Computed values

formula; system; method; remark; γ_surf (mean of both faces) [J/m2]; E_rel (reference: bulk monoclinic P21/c) [meV per cation]; absolute difference in E_vac between the top and bottom surfaces [eV]
freestanding (001)-oriented monoclinic ZrO2 (P21/c) thin film with a thickness of 5 cation layers; nothing adsorbed on either face; r2SCAN on r2SCAN+rVV10 geometries; not checked against measurements; 1.57; 526.9; 0.02